DFT results

| crystal | space group | functional | remark | net moment [μB/atom] |
|---|---|---|---|---|
| Ba6CaNi2W3O18 | P-3m1 | r2SCAN+U | - | 0.00 |
| Hf7Rh2B11 | P-3m1 | r2SCAN | - | 0.00 |
| Cs2PbW3O12 | P2_13, No. 198 | r2SCAN | - | 0.00 |
| Cs5BC5 | C222_1, No. 20 | r2SCAN+rVV10 | the magnetic order is undecided | 0.04 |
| Ag2MgHfO4 | C2/c, No. 15 | r2SCAN | - | 0.00 |
| In4Hf9N6 | P-6m2 | r2SCAN | - | 0.00 |
| ScInO3 | R-3 | HSE06+D3 | - | 0.00 |
| Ba2RhZn | P6_3/mmc, No. 194 | r2SCAN+rVV10 | the magnetic order is undecided | 0.14 |
| IrCu | Fd-3m, No. 227 | r2SCAN | - | 0.00 |
| La5Y3O12 | Pm, No. 6 | HSE06 | - | 0.00 |
| ZnGaIr4Te4 | P-3m1, No. 164 | r2SCAN | - | 0.00 |
| RaZnAlSbTe2 | P222_1, No. 17 | r2SCAN+D4 | - | 0.00 |
| KErSi2O6 | C2/c, No. 15 | r2SCAN | 4f moments left out | 0.00 |
| LiHgCdInS4 | P2/m, No. 10 | HSE06+D3 | - | 0.00 |
| Rb2UO4 | I4/mmm | r2SCAN+U | - | 0.00 |
| KMoO2 | R-3m, No. 166 | r2SCAN+U | - | 0.00 |
| MnNi | P2_1/m, No. 11 | r2SCAN | - | 0.00 |
| diindium sulfide | P6_3/mmc, No. 194 | r2SCAN | - | 0.00 |
| NiHf11O24 | P2 | r2SCAN | - | 0.00 |
| Ti5B6 | Cmmm, No. 65 | r2SCAN | - | 0.00 |
| pyrite platinum diphosphide | - | r2SCAN | - | 0.00 |
| MnZr3Se7 | P-3, No. 147 | r2SCAN+rVV10 | - | 0.00 |
| MnCo4Ge6 | I-42m, No. 121 | r2SCAN | the magnetic order is undecided | 0.45 |
| La16In14SnRuO48 | P1, No. 1 | r2SCANh | - | 0.00 |
| Sr2C13O2 | P321, No. 150 | optB88-vdW | - | 0.00 |
| CdIn4P4S | R3m, No. 160 | r2SCAN+rVV10 | - | 0.00 |
| CsSc15Zr6B24Sb6N6 | P-62m, No. 189 | r2SCAN | - | 0.00 |
| Cu8As3Se | Pmma, No. 51 | r2SCAN | - | 0.00 |
| Zr4Ti2In2C3Bi2 | P-3m1, No. 164 | r2SCAN | - | 0.00 |
| Mo6Tc3Tl | P4/nmm | r2SCAN+rVV10 | - | 0.00 |
| BaSr2Nb6F20 | P2_1/m, No. 11 | r2SCAN | - | 0.00 |
| La3NiAlO7 | P6_3, No. 173 | r2SCAN | the magnetic order is undecided | 0.17 |